Computed values

Task: estimate the PBEsol result for cubic cesium hexafluorocobaltate(IV) in No. 225 (remark: doubtful).
Answer: formation energy per atom -2.34 eV/atom

Q: What does r²SCAN+D3(BJ)-ATM give for rhombohedral Na₇NbO₆ in No. 146?
A: The formation energy per atom is -1.93 eV/atom.

Task: estimate the r²SCAN+rVV10 result for trigonal Hg₅BeSe₂Te₄ in No. 156.
Answer: formation energy per atom -0.18 eV/atom

Task: estimate the SCAN+rVV10 result for tetragonal AgSbSn₂ in No. 123 (remark: doubtful: it includes the strain energy of another functional's geometry).
Answer: formation energy per atom 0.19 eV/atom

Task: estimate the r²SCAN result for Cs2Ag2SeTe in P-6m2.
Answer: formation energy per atom -0.80 eV/atom

Task: estimate the AM05 result for cubic ZrHfRu₂ in No. 225.
Answer: formation energy per atom -0.69 eV/atom

Q: What does HSE06 give for rhombohedral In₄AlN₂As₃ in No. 160?
A: The formation energy per atom is -0.09 eV/atom.

Q: What does PBEsol give for tetragonal CaAuAl in No. 129?
A: The formation energy per atom is -0.67 eV/atom.

Q: What does r²SCAN give for hexagonal Ti₆AgSn₂ in No. 189?
A: The formation energy per atom is -0.15 eV/atom.

Experimentally, AlAs (F-43m) has a formation enthalpy of -116.3 kJ/mol (298.15 K).
Task: estimate the r²SCAN+D3(BJ) result for B8 aluminum arsenide (remark: doubtful: it includes the strain energy of another functional's geometry).
Answer: formation energy per atom -0.32 eV/atom

Q: What does r²SCAN give for orthorhombic PbSn₃Te₃Se in No. 38?
A: The formation energy per atom is -0.35 eV/atom.

Q: What does rVV10 give for trigonal ZrPt₂Se₆ in No. 164?
A: The formation energy per atom is -0.67 eV/atom.

Q: What does PBEsol give for monoclinic Ag₂HgSnSe₂S₂ in No. 5?
A: The formation energy per atom is -0.23 eV/atom.

Task: estimate the r²SCAN+SOC result for tetragonal YZnBC in No. 129.
Answer: formation energy per atom -0.42 eV/atom

Task: estimate the r²SCAN result for rhombohedral Ti₂IrNi₃ in No. 166.
Answer: formation energy per atom -0.46 eV/atom

Task: estimate the PET-MAD-S 1.6 (machine-learned potential) result for trigonal ScCuS₂ in No. 156.
Answer: formation energy per atom -1.53 eV/atom

Task: estimate the HSE06 result for rhombohedral HfGeS₂ in No. 166.
Answer: formation energy per atom -0.96 eV/atom

Task: estimate the PET-MAD-S 1.6 (machine-learned potential) result for W2SiC in Imm2.
Answer: formation energy per atom 0.26 eV/atom

Q: What does HSE06 give for GeCrTe3 in R-3 (remark: doubtful: it includes the strain energy of another functional's geometry)?
A: The formation energy per atom is -0.35 eV/atom.

Q: What does PBEsol give for Sc3IrGa2AlGe2 in Amm2?
A: The formation energy per atom is -0.86 eV/atom.

Q: What does BEEF-vdW give for hexagonal Au₃Ag₂In in No. 187?
A: The formation energy per atom is 0.02 eV/atom.

Task: estimate the LDA result for RbNa2CuSe2 in I4mm (remark: doubtful: it includes the strain energy of another functional's geometry).
Answer: formation energy per atom -0.80 eV/atom

Q: What does PBEsol give for orthorhombic Ba₂SrO₃ in No. 71?
A: The formation energy per atom is -2.65 eV/atom.

Q: What does r²SCAN+rVV10 give for cubic LiPbIrH₆ in No. 216?
A: The formation energy per atom is -0.18 eV/atom.

Q: What does MACE-MPA-0 (machine-learned potential) give for PtIr2Cu3 in P-6m2?
A: The formation energy per atom is 0.03 eV/atom.

Task: estimate the BEEF-vdW result for hexagonal CuSiNS in No. 186.
Answer: formation energy per atom 0.48 eV/atom

Q: What does SCAN+rVV10 give for tetragonal HfZrTa₂V₄Ge₄ in No. 107?
A: The formation energy per atom is -0.62 eV/atom.

Task: estimate the MACE-MPA-0+D3(BJ) (machine-learned potential) result for monoclinic Mg₃PBrI₂ in No. 6.
Answer: formation energy per atom -1.08 eV/atom

Task: estimate the PBEsol result for trigonal SrHfV₂O₈ in No. 164.
Answer: formation energy per atom -2.88 eV/atom

Q: What does SCAN give for monoclinic B₂Cl₃I₃ in No. 6 (remark: doubtful: it includes the strain energy of another functional's geometry)?
A: The formation energy per atom is -0.68 eV/atom.

Task: estimate the r²SCAN result for orthorhombic Sc₃Ir₂Cu in No. 65.
Answer: formation energy per atom -0.87 eV/atom

Q: What does PET-OMat-S (machine-learned potential) give for cubic Al₄Sb₃P in No. 215?
A: The formation energy per atom is -0.22 eV/atom.